Computed values

r2SCAN meta-GGA run on Nd₃NiGaS₇ in P6₃ finished: electron band mass = 5.00 m₀